{"compound": "monoclinic hafnium oxide", "system": "Ba incorporated on the Hf sublattice next to Ta incorporated on the Hf sublattice, spin state with total moment 0 μB for defect charge +1 and 1 μB for defect charge 0", "method": "DD-r2SCAN", "remark": "one charge is never the lowest (negative U); from an extrapolated curve; such barriers missed their lab check, and real ones can be far lower", "classical barrier for electron capture at charge state +1 (configuration-coordinate diagram) [eV]": 0.04, "Marcus barrier for electron capture in charge state +1 [eV]": 0.15}